First-principles data

1. amorphous Ta2O5 with 4.7 OH per 100 Å² of surface, reaction O-H* + MoCl5 → O-MoCl4* + HCl at a full inhibitor layer of acetylacetone (enol) (bound by Hacac + OH* → C5H7O2* + H2O; 3.1 per nm²), less one molecule per cell,, at a gas pressure of 10 Pa, in a 1.27 nm² simulation cell: transition-state theory on r2SCAN+rVV10 (remark: not checked against measurements; one patch of a glass that a learned potential made; the slab has a lower form; with estimated vibrations) log10 of the net rate per site in s⁻¹, ignoring competing reactions (250 °C) 4.1, log10 of the net rate per site in s⁻¹, ignoring competing reactions (400 °C) 4.1, log10 of the net rate per site in s⁻¹, ignoring competing reactions (550 °C) 3.9